PET-MAD-S 1.6 (machine-learned potential) gives ordered Ba$_{0.5}$Sr$_{0.5}$Al$_2$S$_4$ (C222) a bulk modulus of 38 GPa.

EAM (force field) predicts that NiPtFe$_2$ (I4/mmm) has a bulk modulus of 173 GPa.

DFT-PBEsol gives PtLaCaSi (Pm) a bulk modulus of 69 GPa.

DFT-PBEsol gives ordered GaP$_{0.5}$Sb$_{0.5}$ (Pmn2$_1$) a bulk modulus of 64 GPa.

DFT-PBEsol predicts that HgZn$_2$O$_3$ (C2/m) has a bulk modulus of 140 GPa.

PET-MAD-S 1.6 (machine-learned potential) predicts that B4PAs2Sb (R3m) has a bulk modulus of 132 GPa.

PET-MAD-S 1.6 (machine-learned potential) predicts that Cu$_2$CaGeSe$_4$ (I$\bar{4}$2m) has a bulk modulus of 52 GPa.

DFT-HSE06 predicts that CdZn$_3$Hg$_2$S$_2$Se$_4$ (P1) has a bulk modulus of 59 GPa.

PET-OMAD-S (machine-learned potential) gives ordered Mg$_{0.8}$Zn$_{0.2}$Rh (P4/mmm) a bulk modulus of 131 GPa.

rVV10 predicts that AlNaP$_2$Se$_6$ (C2) has a bulk modulus of 26 GPa.

DFT-r2SCAN predicts that ordered Ba$_{0.75}$Sr$_{0.25}$InP (I4mm) has a bulk modulus of 34 GPa.

PET-MAD-S 1.6 (machine-learned potential) predicts that Zn$_2$Au$_2$La (I4/mmm) has a bulk modulus of 90 GPa.

DFT-PBEsol predicts that NiCo$_2$Mo (Fmmm) has a bulk modulus of 280 GPa.

MACE-MPA-0+D3(BJ) (machine-learned potential) gives ordered Rb$_2$K$_4$Sb$_{0.5}$As$_{0.5}$Bi (Imm2) a bulk modulus of 12 GPa.

PET-OMat-S (machine-learned potential) predicts that Ni$_{16}$Fe$_6$CoMn (Cmmm) has a bulk modulus of 172 GPa.

DFT-PBEsol predicts that In$_2$ZnNiRh$_4$ (P4/mmm) has a bulk modulus of 194 GPa.

EAM (force field) predicts that TaWMo2 (Immm) has a bulk modulus of 259 GPa.

PET-OMAD-S (machine-learned potential) predicts that Ir$_3$Ti$_4$ (P6$_3$/m) has a bulk modulus of 190 GPa.

DFT-PBEsol gives HgAsP (R3m) a bulk modulus of 25 GPa.

DFT-PBEsol predicts that NiPt$_4$Co$_2$Fe$_3$ (Pmm2) has a bulk modulus of 234 GPa.

DFT-PBEsol gives CuPtW (P4/nmm) a bulk modulus of 249 GPa.

MACE-MPA-0 (machine-learned potential) gives Ga3AlBAs5 (Cm) a bulk modulus of 73 GPa.

DFT-PBEsol gives Ba4Mo2S7O (C2/m) a bulk modulus of 74 GPa.

SevenNet-0+D3(BJ) (machine-learned potential) gives Ga2SSeTe (Cm) a bulk modulus of 41 GPa.